Simulation summary

Q: What does HSE06 give for V_O in TiN(001)/m-HfO2(010)/TiN(001) with 3.7 additional O/nm² (within the monoclinic HfO2 layer, d = 9.2 Å from the electrode's outermost plane, interface 2, 3 Hf neighbours, 9.4×10¹³ cm^-2) (remark: one site in one model; includes a wider rearrangement of the stack; a lone defect's would differ; not checked against measurements)?
A: The formation energy at the electrode's Fermi level (against O2 molecules) is 6.16 eV, the scavenging energy to move this site's O into the electrode (negative if favourable) (on an inner site of the electrode's N, which is pushed towards the interface or into it) is 7.18 eV, the scavenging energy to move this site's O into the electrode (negative if favourable) (in a vacancy of N that the electrode already has) is 2.36 eV and the energy to move this site's O to the nearer interface (negative if favourable) is 3.92 eV.